DFT results

When SiAsN in P213 is calculated with rev-vdW-DF2 (remark: doubtful: it includes the strain energy of another functional's geometry), the enthalpy of mixing ΔH_mix from the Pa-3 end members SiN2 and SiAs2 is 418.4 meV per atom.